Computed values

According to PBE, Ru₂CoCuAl₂ in P2/m has a magnetic moment per atom of 0.25 Bohr magnetons per atom.

According to PBEsol+D3(BJ), In_Si in kalsilite KAlSiO₄ in P31c (sublattice concentration 1/6) has a total magnetization of the cell of 1 μ_B and a largest local magnetic moment (spin contribution) of 0.157 μ_B.

According to LDA, a FeNiB₂(010) slab in Pmn2₁ (t_film = 5.1 Å) has a workfunction of 4.87 eV.

At the PBE level, a tetragonal tungsten disilicide(110) slab in I4/mmm (t_film = 13.6 Å) shows a workfunction of 4.31 eV. In experiments on WSi2 (I4/mmm), the work function is 4.62 eV.

According to LDA, Mg_Zn (site 2 of 2) in Cd₄Zn₂SSe₅ in P3m1 (sublattice concentration 1/6) (remark: doubtful: it includes the strain energy of another functional's geometry) has a substitutional energy of -1.50 eV.

According to LDA, AgCuNiSn in Pmn21 has a density of states N(E) averaged over approximately E_F ± 0.2 eV of 0.449 states/eV per atom.

According to PBEsol, In_Sn in SnSi₃C₂Ge₂ in P3m1 (sublattice concentration 1/4) has a substitutional energy of -0.30 eV.

According to PBE, Hᵢ⁰ in hafnium nitride in I4/mmm (biaxially strained by -1% in the (001) plane, supercell of 32 atoms, hafnium-rich) (remark: doubtful: it includes the strain energy of another functional's geometry) has an E_form of 1.62 eV.

According to r2SCAN, HfIr₃Co₂RhAs₄ in Amm2 has a calculated VBM–CBM gap of 0.00 eV.

According to r2SCAN, Cuᵢ⁰ in SnGe in P3m1 (24-site supercell) has a density of states N(E) averaged over approximately E_F ± 0.4 eV of 0.120 states/eV per atom.

At the PET-OMAD-S+D3(BJ) (machine-learned potential) level, In₃AlGa₂P₃As₃ in P31m shows a ΔE_f of -0.20 eV/atom.

According to PBE, CdZn5S4Se2 in P3m1 has a calculated largest spacing between adjacent energy levels near the Fermi level of 1.281 eV and a calculated HOMO-LUMO energy gap ΔE_HL of 1.281 eV.

At the PBEsol level, a SrPtGe₃(100) slab in I4mm (t_film = 4.5 Å) shows a γ_surf of 0.89 J/m².

According to PBE, Al_Ge in a sheet of GeTiO₃ (sublattice concentration 1/6) (remark: doubtful) has a workfunction of 4.32 eV.

According to HSE06, Pb₂OFCl in Cmme has a calculated E_g^dir of 3.716 eV.

At the PBEsol level, Al_Si (site 1 of 2) in 4H-silicon carbide (+1% (0001) epitaxial strain, dopant fraction 1/16) shows an a-axis length of 3.110 Å, a lattice parameter c of 10.14 Å, an average nearest-neighbor distance at the 4-coordinate dopant site of 1.986 Å and a change in cell volume per atom of 0.597 %.

According to MACE-MPA-0+D3(BJ) (machine-learned potential), In3GaAsP3 in Pm has a polycrystalline transverse sound velocity of 2.432 km s⁻¹ and a θ_D from elastic constants of 276.8 K.

According to rVV10, InGaAlN₃ in P2₁ has a calculated VBM–CBM gap of 1.67 eV.

According to PBEsol, Sc₂BiFeO₆ in R3 has an a-axis length of 5.428 Å and a lattice parameter c of 14.21 Å.

At the r2SCAN level, a Ni₂GaAl(110) slab in Fm-3m (t_film = 6.1 Å) shows a γ_surf of 1.54 J/m².

According to PBE, TaNb₃P₄ in C2 has a mean interatomic distance between niobium and its 6 nearest neighbouring atoms of 2.544 Å and a mean interatomic distance between tantalum and its 6 nearest neighbouring atoms of 2.543 Å.

At the LDA level, As substituting for Se (next to 3 Nb) in ScNbS2Se2 in P3m1 (1 in 8) shows a density of states N(E) averaged over approximately E_F ± 0.4 eV of 0.581 states/eV per atom.

According to optB88-vdW, V_Se⁰ in TaMo₃S₆Se₂ in Imm2 (24-site supercell) has a density of states N(E) averaged over approximately E_F ± 0.4 eV of 0.309 states/eV per atom.

At the PBEsol level, alpha-MoSi2 in I4/mmm shows an a-axis length of 3.192 Å, a lattice parameter c of 7.825 Å, a density of 6.338 g/cm^3, a mean NN distance of 2.588 Å and a shortest nearest-neighbor distance of 2.582 Å. Experiment gives it a = 3.2, c = 7.86 Å (C11b) and a density of 6.2 g/cm³ (tetragonal, 293 K).